| Compound | System | Method | Remark | Defect level (0/-2) above EV of a-Si3N4 [eV] |
|---|---|---|---|---|
| Si dangling bond (backed by three N) with P in place of the Si near the interface of SiO2 on Si3N4 (model 2) | 2.3 Å deep in a-Si3N4, measured from interface 1 | TASK | one site in one model; the defect moves or rebonds away from this site; its depth differs with its charge; the same calculation in HSE06 missed its lab check | 2.56 |